At the hybrid DFT (HSE06) level, Al1 La3 Te6 (space group Cmc2_1) shows a theoretical lowest direct bandgap of 1.92 eV.

According to r²SCAN+rVV10, Al1 As2 Be1 K1 (space group I-4m2) has a ρ of 3.46 g/cm³, an energy relative to the most stable decomposition products of -25 meV atom⁻¹ and a cohesive energy (E_coh) of 3.54 eV per atom.

According to AMSET (r²SCAN's bands fitted to HSE06's, with spin-orbit coupling), InGa18AlN20 (space group Pmm2) (temperature: 300, bands: hse06, carriers: holes, doping: 19) has a p-type carrier mobility at 300 K computed with AMSET of 271 cm2/V·s, a second-best-axis μ_p at 300 K computed with AMSET of 128 cm2/V·s, a POP share of the total hole scattering rate at 300 K (pure crystal) of 74 %, a Fröhlich scattering rate for holes in the pristine material at 300 K of 6.0 per ps, an AMSET-calculated mobility at 300 K for a hole concentration of 10¹⁹ cm⁻³ of 61 cm2/V·s and a hole conductivity σ_p from AMSET (10¹⁹ holes/cm³, 300 K) of 98 S/cm.

At the DFT (r2SCAN) level, TiVFe4Ge2 (space group R-3m) shows a V/N of 12.1 Å3/atom.